Calculated properties

amorphous MgAl2O4, one triplet O2 molecule, at one cell's bottleneck, in a ring of 3 Al, 2 Mg and 5 O atoms, centred 1.61 Å from the nearest atom of the undisturbed glass, closest contact O to O 2.21 Å by r2SCAN+rVV10 (remark: a learned potential made the glass; bonds of the glass change; the search can miss sites where the gas takes an electron or reacts; for the intact gas, which may also react with the glass; the gas is partly an ion, which semilocal DFT favours; a lower path may be missing) => length of the hop over the barrier 3.2 Å, largest net move of an atom of the glass in the hop over the barrier 1.1 Å, barrier of that single hop from its shallower side (at coarser settings) 0.18 eV, barrier of that single hop from its deeper side (at coarser settings) 1.70 eV
non-crystalline SiOₓ of composition x = 1.75 (Si40O70 cell), one HF molecule, at one cell's bottleneck, in a ring of 10 Si and 9 O atoms, centred 1.97 Å from the nearest atom of the undisturbed glass, closest contact H to O 1.49 Å by r2SCAN+rVV10 (remark: the glass is a bond-switching model) => length of the hop over the barrier 4.6 Å, largest net move of an atom of the glass in the hop over the barrier 0.1 Å, barrier of that single hop from its shallower side (at coarser settings) 0.46 eV, barrier of that single hop from its deeper side (at coarser settings) 0.48 eV
amorphous GeO2 network, one Ar atom, at one cell's bottleneck, in a ring of 7 Ge and 7 O atoms, centred 1.51 Å from the nearest atom of the undisturbed glass, closest contact Ar to O 2.69 Å by r2SCAN+rVV10 (remark: a learned potential made the glass) => length of the hop over the barrier 4.4 Å, largest net move of an atom of the glass in the hop over the barrier 0.9 Å, barrier of that single hop from its shallower side (at coarser settings) 0.67 eV, barrier of that single hop from its deeper side (at coarser settings) 1.07 eV
amorphous La2Si2O7, one H2 molecule, at one cell's bottleneck, in a ring of 2 La, 3 Si and 5 O atoms, centred 0.85 Å from the nearest atom of the undisturbed glass, closest contact H to O 2.03 Å by r2SCAN+rVV10 (remark: a learned potential made the glass; bonds of the glass change) => length of the hop over the barrier 3.4 Å, largest net move of an atom of the glass in the hop over the barrier 2.1 Å, barrier of that single hop from its shallower side (at coarser settings) 0.27 eV, barrier of that single hop from its deeper side (at coarser settings) 1.10 eV
amorphous Zr2Al2O7, one N2 molecule, at one cell's bottleneck, in a ring of 3 Al, 2 Zr and 5 O atoms, centred 1.45 Å from the nearest atom of the undisturbed glass, closest contact N to O 2.20 Å by r2SCAN+rVV10 (remark: a learned potential made the glass; bonds of the glass change; for the intact gas, which may also react with the glass; a lower path may be missing) => length of the hop over the barrier 3.6 Å, largest net move of an atom of the glass in the hop over the barrier 1.7 Å, barrier of that single hop from its shallower side (at coarser settings) 0.35 eV, barrier of that single hop from its deeper side (at coarser settings) 3.19 eV
amorphous GeSe2 network, one Kr atom, at one cell's bottleneck, centred 2.23 Å from the nearest atom of the undisturbed glass, closest contact Kr to Se 3.14 Å by r2SCAN+rVV10 (remark: a learned potential made the glass) => length of the hop over the barrier 3.3 Å, largest net move of an atom of the glass in the hop over the barrier 1.5 Å, barrier of that single hop from its shallower side (at coarser settings) 0.11 eV, barrier of that single hop from its deeper side (at coarser settings) 0.47 eV
amorphous hydrogenated silicon-rich nitride (SiN:H) with 13 atomic percent hydrogen (simulation cell Si52N56H16), one Ar atom, at one cell's bottleneck, in a ring of 6 Si and 4 N atoms, centred 1.04 Å from the nearest atom of the undisturbed glass, closest contact Ar to Si 2.35 Å by r2SCAN+rVV10 (remark: the glass is a bond-switching model; bonds of the glass change) => length of the hop over the barrier 4.5 Å, largest net move of an atom of the glass in the hop over the barrier 1.1 Å, barrier of that single hop from its shallower side (at coarser settings) 1.21 eV, barrier of that single hop from its deeper side (at coarser settings) 4.77 eV
BSG oxide with a 4:15 B-to-Si atomic ratio (simulation cell Si30B8O72), one CO2 molecule, at one cell's bottleneck, in a ring of 8 Si, 2 B and 10 O atoms, centred 1.78 Å from the nearest atom of the undisturbed glass, closest contact C to O 2.39 Å by r2SCAN+rVV10 (remark: the glass is a bond-switching model) => length of the hop over the barrier 3.2 Å, largest net move of an atom of the glass in the hop over the barrier 0.7 Å, barrier of that single hop from its shallower side (at coarser settings) 0.16 eV, barrier of that single hop from its deeper side (at coarser settings) 0.65 eV